Within r2SCAN, In3Ga4P7 (indium gallium phosphide) (R3m) is found to have a formation energy of -0.4 eV per atom.

CaReF6 (calcium rhenium fluoride) (R-3) (biaxially strained by +1% in the (11-20) plane) was studied in HSE06, where its calculated E_gap equals 4.0 eV.

AlSiP (P3m1) ([0001] axis strained uniaxially by -3%) was studied in PBEsol, where its E_strained − E_unstrained equals 9.178 meV atom⁻¹ and its stress along the uniaxial loading direction (positive for tension) equals -4.759 GPa.

ordered Hf0.25Ti0.75 (P4/mmm) was studied in PBEsol (remark: doubtful), where its bulk resistivity at room temperature equals 46 μΩ-cm.

Within SG4, half-Heusler NiZrGe (F-43m) (biaxially strained by +3% in the (001) plane) is found to have a lowest Γ-point phonon frequency excluding acoustic modes (imaginary reported as negative) of 191.8 cm-1.

Mg3Pd6Ag2Au intermetallic (C2/m) was studied in SevenNet-l3i5 (machine-learned potential), where its lowest Γ-point phonon frequency excluding acoustic modes (imaginary reported as negative) equals 57.94 cm-1.

Within GFN1-xTB (tight binding), PtNi2Si4 (platinum nickel silicide) (R-3m) is found to have a Voigt–Reuss–Hill shear modulus of 27.73 GPa, a Young's modulus E in the Hill approximation of 75.03 GPa, a C11 of 144.2 GPa, a C12 of 94.35 GPa, a C13 of 48.98 GPa and a C33 of 114.3 GPa.

MgNi intermetallic (P4/mmm) was studied in SOGGA11, where its electronic DOS in a window of about ±0.2 eV centered on the Fermi energy equals 0.468 states/eV per atom and its mean Fermi velocity ⟨v_F⟩ equals 5.151 10⁵ m/s.

CsK2TlF4 (cesium potassium thallium fluoride) (Cm) was studied in PBEsol, where its compression modulus equals 24 GPa.

K2N3I (P4/mbm) was studied in PBEsol (remark: doubtful), where its harmonic average of the effective mass of holes over crystal directions equals 1.040 m₀.

BaZrO3 (barium zirconate) (I4/mcm) (biaxially strained by -3% in the (001) plane) was studied in DSH, where its calculated direct gap E_g,dir equals 6.214 eV. In experiments on unstrained BaZrO3 (cubic perovskite, Pm-3m), the smallest direct gap is 5.3 eV (Gamma-Gamma).

Fe2Pd4CuPt intermetallic (Cmmm) (pressurized to 12 GPa) was studied in v2-sregTM, where its net magnetic moment μ equals 1.0 μB/atom.

Within HSE06, MoRuNiAl (F-43m) (on the lattice of TiRuNiAl) is found to have a net magnetic moment μ of 0.7 μB/atom.

SrFe2Sb2 (strontium iron antimonide) (P-3m1) was studied in PET-OMat-S (machine-learned potential), where its Voigt–Reuss–Hill shear modulus equals 8.55 GPa, its Young's modulus E in the Hill approximation equals 24.18 GPa, its C11 equals 55.10 GPa, its C12 equals 38.30 GPa, its C13 equals 42.10 GPa and its C33 equals 82.40 GPa.

WRhPt intermetallic (Imm2) was studied in PBEsol, where its mean atomic volume equals 15 Å³ per atom.

Within r2SCAN, LaBaNO (R3m) is found to have a conduction-band effective mass of 0.67 m₀.

InAl2GaPAs3 (Pm) was studied in HSE06, where its D_calc equals 4.360 g/cc, its ⟨d_NN⟩ equals 2.441 angstrom, its unit-cell edge length a equals 5.733 angstrom, its b-axis lattice constant equals 4.047 angstrom, its unit-cell edge length c equals 8.114 angstrom and its β (conventional cell) equals 90.14 deg.

Within DD-RSH-CAM, LiNbO3-type zinc metatitanate ([1-100] axis strained uniaxially by -0.8%) is found to have a calculated E_gap of 5.8 eV. Experiment gives unstrained ZnTiO3 (R-3) a band gap of 3.1 eV.

Within PBEsol, Ag2SrGeS2Se2 (C2) is found to have a formation energy of -0.7 eV per atom.

CdInGaSe2Te2 (C2) (+1.2% uniaxial strain along [001]) was studied in r2SCAN+SOC, where its E_strained − E_unstrained equals 0.402 meV atom⁻¹ and its stress along the uniaxial loading direction (positive for tension) equals 0.346 GPa.

Li5AgCu4 intermetallic (Cmmm) was studied in HSE12, where its electronic DOS in a window of about ±0.2 eV centered on the Fermi energy equals 0.254 states/eV per atom.

MoSn2S2Se4 (P-3m1) was studied in rVV10 (remark: without LO-TO splitting), where its highest phonon wavenumber at q = 0 (without LO–TO splitting) equals 268 cm-1.

Within HSEsol, GaBiS2 (P2/c) is found to have a mean atomic volume of 22 Å³ per atom.

Within MACE-MPA-0 (machine-learned potential), Zn3Cd3SeOTe4 (Cm) (remark: doubtful: the cell and its end members may not have kept one structure) is found to have an energy relative to the composition-weighted average of Cd3Zn3Se2Te4 and Cd3Zn3O2Te4 in their Cm forms of 34.84 meV atom⁻¹.